Calculated properties

We ran r2SCAN+rVV10 on Pbcn-phase HfO2 with Si substituting 6.25% of the cations (clamped to the polar phase's (001) plane at -2% biaxial strain, in its own lowest orientation, one quasi-random Hf30Si2O64 cell) and found that its ECN(Si) is 5.8, its average bond distance of Si to its bonded neighbors is 1.829 Å, its ECN(Hf) is 5.8, its average bond distance of Hf to its bonded neighbors is 2.082 Å, its ECN(O) is 2.8 and its average bond distance of O to its bonded neighbors is 2.053 Å.
When t-phase ZrO2 (space group P42/nmc) with 6.25 cation% Si (clamped to the polar phase's (001) plane at 0% biaxial strain, in its own lowest orientation, one quasi-random Zr30Si2O64 cell) is calculated with r2SCAN+rVV10 (remark: the tetragonal cell is distorted, and is tetragonal only on average), the ECN(Si) is 4.0, the average bond distance of Si to its bonded neighbors is 1.669 Å, the ECN(Zr) is 6.3, the average bond distance of Zr to its bonded neighbors is 2.134 Å, the ECN(O) is 2.9 and the average bond distance of O to its bonded neighbors is 2.075 Å.
When antipolar orthorhombic (Pbca) Hf0.5Zr0.5O2 doped with 6.25 cat.% Si (clamped to the polar phase's (001) plane at -1% biaxial strain, in its own lowest orientation, one quasi-random Hf15Zr15Si2O64 cell) is calculated with r2SCAN+rVV10, the ECN(Si) is 4.6, the average bond distance of Si to its bonded neighbors is 1.763 Å, the ECN(Hf) is 6.8, the average bond distance of Hf to its bonded neighbors is 2.133 Å, the ECN(Zr) is 6.7 and the average bond distance of Zr to its bonded neighbors is 2.145 Å.
When t-phase (P42/nmc) HfO2 with 12.5% Si substitution on the cation sublattice in a clustered, adjacent-site configuration (stress-free, Hf28Si4O64 cell) is calculated with r2SCAN+rVV10 (remark: the tetragonal cell is distorted, and is tetragonal only on average), the ECN(Si) is 4.6, the average bond distance of Si to its bonded neighbors is 1.710 Å, the ECN(Hf) is 6.6, the average bond distance of Hf to its bonded neighbors is 2.127 Å, the ECN(O) is 2.9 and the average bond distance of O to its bonded neighbors is 2.029 Å.